First-principles data

When Pd₂Pt₃Cu₃ [C2/m] is calculated with r²SCAN, the ε1 at 633 nm is -13 and the optical dielectric constant (imaginary part, 633 nm) is 23.